DFT results

When MgCd2ZnO4 (No. 6) (+1.8% shear strain between [100] and [010]) is calculated with HSE06@PBE, the calculated E_g (direct) is 2.034 eV. We ran DFT (LDA) on GeSi2O6 (No. 5) (+1.6% uniaxial strain along [001], other dimensions held) and found that its calculated E_g (direct) is 5.323 eV.